Calculated properties

the gas-phase dissociative electron attachment e⁻ + PH2(iPr) → PH(iPr)⁻ + H was studied in r2SCAN-D4//ωB97X-D3(BJ) (remark: not checked against measurements), where its thermodynamic threshold energy at 0 K equals 2.37 eV.
the gas-phase dissociative electron attachment e⁻ + NiCpH → NiCp + H⁻ was studied in ωB97M-V//ωB97X-D3(BJ) (remark: not checked against measurements), where its thermodynamic threshold energy at 0 K equals 1.98 eV.
neutral loss of N<sub>2</sub> on electron ionization of gaseous W(CO)<sub>5</sub>(N<sub>2</sub>) (products: W(CO)<sub>5</sub>⁺ + N<sub>2</sub> + 2 e⁻) was studied in B2GP-PLYP-D3(BJ)//ωB97X-D3(BJ) (remark: not checked against measurements), where its thermodynamic threshold energy at 0 K equals 9.52 eV.
the gas-phase dissociative ionization e⁻ + BH2Me → BH2⁺ + CH3 + 2 e⁻ was studied in PBE0-D3(BJ)//ωB97X-D3(BJ) (remark: not checked against measurements), where its thermodynamic threshold energy at 0 K equals 12.85 eV.
Within PBE0-D3(BJ)//ωB97X-D3(BJ), the reaction CClBrI<sub>2</sub>(g) + e⁻ → CClBrI(g) + I⁻(g) (remark: not checked against measurements) is found to have a thermodynamic threshold energy at 0 K of -1.44 eV.
the gas-phase EI fragmentation pathway COS + e⁻ → CO + S⁺ + 2e⁻ was studied in CCSD(T)//ωB97X-D3(BJ) (remark: not checked against measurements), where its thermodynamic threshold energy at 0 K equals 13.31 eV.
the electron-induced dipolar dissociation of gaseous TiOBr into Br⁻ and TiO⁺ was studied in CCSD(T)//ωB97X-D3(BJ) (remark: not checked against measurements; some of this molecule's thresholds have a large triples correction), where its thermodynamic threshold energy at 0 K equals 7.61 eV.
the gas-phase ion-pair formation e⁻ + Si3H8 → Si2H5⁺ + SiH3⁻ + e⁻ was studied in PBE0-D3(BJ)//ωB97X-D3(BJ) (remark: not checked against measurements), where its thermodynamic threshold energy at 0 K equals 9.53 eV.
Within r2SCAN-D4//ωB97X-D3(BJ), the gas-phase dissociative ionization e⁻ + InMe2(StBu) → InMe(StBu) + CH3⁺ + 2 e⁻ (remark: not checked against measurements) is found to have a thermodynamic threshold energy at 0 K of 12.51 eV.
Within B2GP-PLYP-D3(BJ)//ωB97X-D3(BJ), the gas-phase ion-pair formation e⁻ + TaMeCl2 → TaMeCl⁺ + Cl⁻ + e⁻ (remark: not checked against measurements; a ground state's spin is unsure) is found to have a thermodynamic threshold energy at 0 K of 8.58 eV.
Within PBE0-D3(BJ)//ωB97X-D3(BJ), the gas-phase dissociative electron attachment e⁻ + Ge(vinyl)2 → Ge(vinyl)⁻ + C2H3 (remark: not checked against measurements) is found to have a thermodynamic threshold energy at 0 K of 2.02 eV.
Within PBE0-D3(BJ)//ωB97X-D3(BJ), the EI fragmentation pathway NbI + e⁻ → Nb⁺ + I + 2e⁻ (gas phase) (remark: not checked against measurements; includes a large, rough spin-orbit shift; an atom's spin-orbit lowering may be too small) is found to have a thermodynamic threshold energy at 0 K of 10.05 eV.